Calculations on MgHfTeO6 in P-31c with DFT (r2SCAN) yield a Mg-site V$_{zz}$ of 0.29 ×10²¹ V/m², an asymmetry parameter η of the Mg EFG tensor of 0.00, a Mg quadrupolar coupling constant C$_Q$ (absolute value) of 1.40 MHz, a highest-frequency Mg NQR line of 0.420 MHz, a Hf-site V$_{zz}$ of 24.6 ×10²¹ V/m² and an asymmetry parameter η of the Hf EFG tensor of 0.00.
Calculations on RhMnO$_4$ in P2$_1$/c, #14 with r2SCAN+U yield a B/G ratio of 2.20, a longitudinal speed of sound of 7.80 km/s, a speed of sound (transverse waves) of 4.15 km/s, an average sound velocity of 4.63 km/s, a T$_D$ of 644 K and a κ$_{ph}$,min of 2.0 W/(m·K).
Calculations on AgTi$_2$As$_3$O$_{12}$ in R$\bar{3}$c, #167 with DFT (r2SCAN) yield a mean atoms-in-molecules (AIM) basin volume for Ag of 21.9 Å3, a mean atoms-in-molecules (AIM) basin volume for Ti of 6.8 Å3, a mean atoms-in-molecules (AIM) basin volume for As of 7.8 Å3 and a mean atoms-in-molecules (AIM) basin volume for O of 16.0 Å3.
With DFT (r2SCAN), we obtain for Pt$_{15}$Mn$_4$Nb in P4/mmm, #123 a spontaneous magnetization of 0.73 T and a spin polarization at E$_F$ of 18 %.